Simulation summary

monoclinic Bi2O2(SeO4) (space group C2/c) | HSE06 | enthalpy of formation -0.96 eV per atom
monoclinic Ba2Ca2Bi3 (space group C2/m) | r²SCAN+rVV10 | enthalpy of formation -1.09 eV per atom